DFT results

LAK on r2SCAN geometries run on amorphous In-Zn-O with In:Zn = 5:1, O atom (bonded to 2 In and 1 Zn; to 3 In and 1 Zn without the defect; 2.45 Å from the defect) at interstitial H (charge +1; as a hydroxyl; nearest metals In at 2.7 Å, Zn at 2.7 Å, In at 2.8 Å, In at 2.9 Å and In at 3.2 Å) (remark: such values missed their lab check; a learned potential made the glass; includes a lasting rearrangement of the glass) finished: ¹⁷O quadrupolar coupling constant C_Q = 4.00 MHz
ωB97M-V/SMD//B3LYP-D4 run on the aqueous oxidation of the Si-Si bond of Si(OH)3-Si(SiH3)3 (a cluster model of silicon) by peracetic acid, 3 further explicit waters, etchant at 1 mol/L, multistep oxidation (remark: this method missed its lab check; the change with temperature is unreliable) finished: ΔG‡(80 °C, largest rise from reactants or any earlier minimum) = 80.1 kJ mol⁻¹, log10 of the Eyring rate constant per bond (s⁻¹) at 80 °C and 1 M etchant = 1.0
HSE06 run on interstitial O near the SiO2/GaN interfaces on both polar faces, 5.1 Å into the GaN from interface 2, the N face, (000-1), of GaN against SiO2, bonded to 4 Ga at charge +2, bonded to 3 Ga at charge -2 (remark: one site in one model; this method missed its lab check; includes rebonding) finished: mass-weighted structural difference between the equilibrium geometries in charge states 0 and -2 = 9.3 amu^½ Å
B2GP-PLYP-D3(BJ)//ωB97X-D3(BJ) run on gas-phase dissociative electron attachment e⁻ + IrCp(vtms)(CO) → Ir(vtms)(CO)⁻ + Cp, vtms: vinyltrimethylsilane (remark: not checked against measurements) finished: thermochemical threshold at 0 K = 2.22 eV
r2SCAN-D4/SMD//B3LYP-D4 with no outer waters run on the aqueous half-reaction [TiF5(OH)]²⁻ + H⁺ + e⁻ ⇌ [TiF5(H2O)]²⁻ (remark: the same calculation in ωB97M-V/SMD missed its lab check; the method's mean absolute error on like measurements is 0.26 V) finished: standard reduction potential vs. SHE = -1.24 V
PBEsol on HSE06 geometries run on monoclinic zirconium(IV) oxide [No. 14], Sc on the Zr site adjacent to Ta on the Zr site (Sc_Zr–Ta_Zr), charge +1, spin 1/2, about C1 symmetry, nucleus: Zr with 7 O at 2.06 to 2.23 Å, 2.2 Å from the atom with the most spin (remark: the isotropic part lacks core polarization) finished: axial hyperfine parameter b of ⁹¹Zr (defined by A∥ = a + 2b) = 0.30 MHz
PBE0-D3(BJ)/SMD//B3LYP-D4 with 12 explicit outer waters run on formation of neutral [Ba(C2H3O2)(OH)(H2O)5] from [Ba(C2H3O2)(H2O)8]⁺ in aqueous solution with release of H⁺ and 2 H2O, ligand, in any protonation state: acetate (remark: the same calculation in ωB97M-V/SMD missed its lab check; the method's mean absolute error on like measurements is 2.2 log units) finished: negative base-10 logarithm of the acid dissociation constant at 25 °C = 12.3
r2SCAN molecular dynamics run on monoclinic HfO2 (-111) surface, originally unterminated, in which S replaces O at 3.1 per square nanometre, recoil ejection of HfS from the surface, 17.27 eV recoil along the outward surface normal applied to HfS as a unit, bridging ligands included, 4 Hf-O, 1 Hf-S and 1 S-Hf surface bonds, Hf 1.48 Å beneath the topmost atom, 1.31 nm² supercell, T = 0 K, single MD trajectory, fragment taken as the kicked atoms with any ligands carried along, less any that detached (remark: may be off, as the trajectory didn't conserve energy well) finished: surface-normal kinetic energy of the escaping fragment at 140.83 fs = 1.62 eV, surface-normal kinetic energy of the escaping fragment at 182.83 fs = 1.12 eV, surface-normal kinetic energy of the escaping fragment at 245.82 fs = 0.80 eV, surface-normal kinetic energy of the escaping fragment at 314.82 fs = 0.69 eV
r2SCAN run on Ta replacing Ti at the coherent interface between C54-TiSi2(001) and O-terminated α-quartz SiO2(0001), ground-state site, one solute per 0.59 nm², 1:1 surface-cell ratio, relative rotation 0.1°, SiO2 under -2.9% and -3.4% strain, lattice constants a < b < c (remark: an idealized interface, with no sites tried inside the SiO2) finished: distance between the tantalum solute and its closest silicon neighbor = 2.58 Å, distance between the tantalum solute and its closest titanium neighbor = 3.20 Å, Bader charge of the tantalum solute = 0.88 e, atomic volume of the Ta solute (Voronoi) = 14.4 Å3
r2SCAN run on zirconium at the coincidence-lattice interface of copper (111) with the aluminum-terminated (0001) face of α-phase Al2O3, substituting on the most compressed Cu site, one solute atom per 0.72 nm², matched at 13:4 surface cells, rotated by 13.9°, Al2O3 strained by -4.2% and -4.2% (remark: not checked against measurements; an idealized interface, with no sites tried inside the Al2O3; the cell's two interfaces act on each other across the thin layer) finished: energy of the segregated solute minus that of the solute on a substitutional site in bulk Cu = -2.04 eV
r2SCAN+rVV10 run on parallel-plate capacitor of wurtzite-type Al0.67Sc0.33N(0001) with both Mo(110) plates grounded, 8 cation planes thick, ordered alloy with zigzag chains of the rarer cation, bcc Mo strained to fit the film, abrupt single-domain model, polarized from bottom to top, with one N vacancy in the outermost layer at the top interface, one per 83 Å², neutral cell (remark: not checked against measurements) finished: distance between the vacant site and its nearest Sc neighbour in the relaxed structure = 2.31 Å, distance between the vacant site and its nearest Al neighbour in the relaxed structure = 2.05 Å
r2SCAN+rVV10 run on OH-terminated amorphous SiO2 (4.1 OH nm⁻²), band of the symmetric Si-Cl stretch of Cl bonded to Si (mixed with the skeletal bend at Si bonded to C, two Cl and O; one mode per cell) at the reacting site before the step O-H* + O-Si(nPr)Cl2* → (O)2Si(nPr)Cl* + HCl (earlier: Si(nPr)Cl3 binds at O-H and loses Cl as HCl), slab model with a cell area of 1.5 nm² (remark: one small patch, and a learned potential made the glass) finished: average bond length for the stretching mode = 2.047 Å, interatomic force constant along the bond axis, from the Cartesian Hessian = 14.4 eV/Å²